First-principles data

We ran r2SCAN on Eu2YTaO6 in P21/c and found that its largest sphere-integrated spin magnetic moment is 6.67 μB and its energy of the lowest competing magnetic order relative to the lowest altermagnetic order is -2.9 meV per magnetic atom.
When NpCr2Si2 in I4/mmm is calculated with r2SCAN, the ρ_calc is 7.77 g/cm^3.